Calculated properties

DFT (PBEsol) predicts that the band of the Si-O stretch of OH bonded to Si (mixed with the bend of OH bonded to Si; motion of the slab's own bonds; one mode per cell) at the reacting site before the step O-MoCl3(OH)* + H2O → O-MoCl2(OH)2* + HCl (earlier: MoCl5 binds at O-H and loses Cl as HCl, then H2O replaces the grafted group's Cl with OH, releasing HCl) on hydroxylated α-cristobalite SiO₂(101) (single silanols, 4.9 OH/nm²) (1.6 nm² cell) (remark: not checked against measurements) has an IR intensity per cell with the field normal to the surface of 23 km/mol.